First-principles data

According to DFT-r2SCAN, the neutral point defect Rh_Au (next to 2 Au and 6 Bi) in RhAu2Bi4 intermetallic [C2/m] (28-atom supercell) has a N(E) within ~0.4 eV of EF of 0.462 states/eV per atom.
According to r²SCAN+SOC, the neutral point defect V_As (site 3 of 3) in Ca2Cu3NiAs4 (calcium copper nickel arsenide) [P-4m2] (30-atom supercell) has a N(E) within ~0.4 eV of EF of 0.441 states/eV per atom.
According to DFT-HSE06, the neutral point defect V_Pt in PtSTe [P21/m] (24-atom supercell) has a N(E) within ~0.4 eV of EF of 0.236 states/eV per atom.
According to DFT-HSE06, the point defect Pb_In (site 2 of 2) in Sc12ZnIn3 intermetallic [P4/mmm] (substituted fraction x = 1/6) has a N(E) within ~0.4 eV of EF of 1.173 states/eV per atom.